r²SCAN run on trigonal Sc₃NiPd₂ (P3̄m1, no. 164) finished: absorptive part of the interband relative permittivity at 0.5 eV = 5.5, absorptive part of the interband relative permittivity at 0.75 eV = 10, absorptive part of the interband relative permittivity at 1 eV = 14, absorptive part of the interband relative permittivity at 1.25 eV = 9.0, absorptive part of the interband relative permittivity at 1.5 eV = 6.3, absorptive part of the interband relative permittivity at 2 eV = 7.1
r²SCAN run on orthorhombic Sc₆Rh₅Ir (Cmmm, no. 65) finished: absorptive part of the interband relative permittivity at 3 eV = 6.1, absorptive part of the interband relative permittivity at 5 eV = 14
r²SCAN run on orthorhombic Mo₅Mn (Cmmm, no. 65) finished: absorptive part of the interband relative permittivity at 0.5 eV = 86, absorptive part of the interband relative permittivity at 0.75 eV = 66, absorptive part of the interband relative permittivity at 1 eV = 56, absorptive part of the interband relative permittivity at 1.25 eV = 53, absorptive part of the interband relative permittivity at 1.5 eV = 45, absorptive part of the interband relative permittivity at 2 eV = 30
r²SCAN run on hexagonal YTa₆Sn₆ (P6/mmm, no. 191) finished: absorptive part of the interband relative permittivity at 0.5 eV = 56, absorptive part of the interband relative permittivity at 0.75 eV = 52, absorptive part of the interband relative permittivity at 1 eV = 39, absorptive part of the interband relative permittivity at 1.25 eV = 31, absorptive part of the interband relative permittivity at 1.5 eV = 31, absorptive part of the interband relative permittivity at 2 eV = 19
r²SCAN run on orthorhombic Sr₃Zn₉Al₂ (Immm, no. 71) finished: absorptive part of the interband relative permittivity at 0.5 eV = 87, absorptive part of the interband relative permittivity at 0.75 eV = 75, absorptive part of the interband relative permittivity at 1 eV = 55, absorptive part of the interband relative permittivity at 1.25 eV = 35, absorptive part of the interband relative permittivity at 1.5 eV = 30, absorptive part of the interband relative permittivity at 2 eV = 21
r²SCAN run on NiPtSi2 (P21/m) finished: absorptive part of the interband relative permittivity at 0.5 eV = 26, absorptive part of the interband relative permittivity at 0.75 eV = 26, absorptive part of the interband relative permittivity at 1 eV = 16, absorptive part of the interband relative permittivity at 1.25 eV = 13, absorptive part of the interband relative permittivity at 1.5 eV = 14, absorptive part of the interband relative permittivity at 2 eV = 15
r²SCAN run on tetragonal Co₆AlSi (P4/mmm, no. 123) finished: absorptive part of the interband relative permittivity at 0.5 eV = 41, absorptive part of the interband relative permittivity at 0.75 eV = 22, absorptive part of the interband relative permittivity at 1 eV = 13, absorptive part of the interband relative permittivity at 1.25 eV = 16, absorptive part of the interband relative permittivity at 1.5 eV = 22, absorptive part of the interband relative permittivity at 2 eV = 28
r²SCAN run on cubic Rb₂CaNpO₆ (Fm3̄m, no. 225) finished: absorptive part of the interband relative permittivity at 3 eV = 4.1, absorptive part of the interband relative permittivity at 5 eV = 1.4
r²SCAN run on orthorhombic LaZn (Pmma, no. 51) finished: absorptive part of the interband relative permittivity at 3 eV = 8.1, absorptive part of the interband relative permittivity at 5 eV = 6.9
r²SCAN run on tetragonal TaNb₆Pd (I4/mmm, no. 139) finished: absorptive part of the interband relative permittivity at 3 eV = 13, absorptive part of the interband relative permittivity at 5 eV = 15
r²SCAN run on tetragonal MgIn₅Sn₄ (P4/mmm, no. 123) finished: absorptive part of the interband relative permittivity at 3 eV = 5.9, absorptive part of the interband relative permittivity at 5 eV = 1.6
r²SCAN run on orthorhombic ScHf₅Rh₆ (Cmmm, no. 65) finished: absorptive part of the interband relative permittivity at 3 eV = 8.0, absorptive part of the interband relative permittivity at 5 eV = 13
r²SCAN run on orthorhombic Mg₈IrSn₂ (Immm, no. 71) finished: absorptive part of the interband relative permittivity at 0.5 eV = 41, absorptive part of the interband relative permittivity at 0.75 eV = 19, absorptive part of the interband relative permittivity at 1 eV = 16, absorptive part of the interband relative permittivity at 1.25 eV = 20, absorptive part of the interband relative permittivity at 1.5 eV = 29, absorptive part of the interband relative permittivity at 2 eV = 34
r²SCAN run on orthorhombic Y₂PtCuGa₄ (Amm2, no. 38) finished: absorptive part of the interband relative permittivity at 3 eV = 15, absorptive part of the interband relative permittivity at 5 eV = 9.8
r²SCAN run on monoclinic Sc₂IrSi₃ (Cm, no. 8) finished: absorptive part of the interband relative permittivity at 0.5 eV = 44, absorptive part of the interband relative permittivity at 0.75 eV = 54, absorptive part of the interband relative permittivity at 1 eV = 47, absorptive part of the interband relative permittivity at 1.25 eV = 35, absorptive part of the interband relative permittivity at 1.5 eV = 27, absorptive part of the interband relative permittivity at 2 eV = 23
r2SCAN+rVV10 run on hexagonal CaSb (P6̄2m, no. 189) finished: absorptive part of the interband relative permittivity at 0.5 eV = 2.3, absorptive part of the interband relative permittivity at 0.75 eV = 10, absorptive part of the interband relative permittivity at 1 eV = 8.0, absorptive part of the interband relative permittivity at 1.25 eV = 8.1, absorptive part of the interband relative permittivity at 1.5 eV = 13, absorptive part of the interband relative permittivity at 2 eV = 3.2
r²SCAN run on monoclinic Ca₃Al₂Ge₄ (C2/m, no. 12) finished: absorptive part of the interband relative permittivity at 3 eV = 20, absorptive part of the interband relative permittivity at 5 eV = 7.5
r²SCAN run on orthorhombic YMg₅Ag (Cmcm, no. 63) finished: absorptive part of the interband relative permittivity at 3 eV = 9.0, absorptive part of the interband relative permittivity at 5 eV = 2.0
r2SCAN+rVV10 run on orthorhombic BaCuP (Cmcm, no. 63) finished: absorptive part of the interband relative permittivity at 0.5 eV = 6.2, absorptive part of the interband relative permittivity at 0.75 eV = 5.5, absorptive part of the interband relative permittivity at 1 eV = 4.8, absorptive part of the interband relative permittivity at 1.25 eV = 4.3, absorptive part of the interband relative permittivity at 1.5 eV = 7.2, absorptive part of the interband relative permittivity at 2 eV = 7.3
r²SCAN run on tetragonal Ca₂Cu₄Ga₃Sn (P4̄m2, no. 115) finished: absorptive part of the interband relative permittivity at 0.5 eV = 75, absorptive part of the interband relative permittivity at 0.75 eV = 71, absorptive part of the interband relative permittivity at 1 eV = 33, absorptive part of the interband relative permittivity at 1.25 eV = 24, absorptive part of the interband relative permittivity at 1.5 eV = 24, absorptive part of the interband relative permittivity at 2 eV = 15
r²SCAN run on hexagonal AcPd₂Al₃ (P6/mmm, no. 191) finished: absorptive part of the interband relative permittivity at 0.5 eV = 29, absorptive part of the interband relative permittivity at 0.75 eV = 19, absorptive part of the interband relative permittivity at 1 eV = 16, absorptive part of the interband relative permittivity at 1.25 eV = 16, absorptive part of the interband relative permittivity at 1.5 eV = 16, absorptive part of the interband relative permittivity at 2 eV = 20
r²SCAN run on cuprostibite (dicopper antimonide) finished: absorptive part of the interband relative permittivity at 3 eV = 16, absorptive part of the interband relative permittivity at 5 eV = 7.5
r²SCAN run on SrPd2SnSi (P4/nmm) finished: absorptive part of the interband relative permittivity at 3 eV = 4.3, absorptive part of the interband relative permittivity at 5 eV = 7.1
r²SCAN run on hexagonal Y₂ZnC (P6₃/mmc, no. 194) finished: absorptive part of the interband relative permittivity at 0.5 eV = 20, absorptive part of the interband relative permittivity at 0.75 eV = 38, absorptive part of the interband relative permittivity at 1 eV = 35, absorptive part of the interband relative permittivity at 1.25 eV = 17, absorptive part of the interband relative permittivity at 1.5 eV = 12, absorptive part of the interband relative permittivity at 2 eV = 13